ScBN2 (P3m1, trigonal) / PBEsol / relative permittivity εr (electronic contribution, averaged over directions) 7.709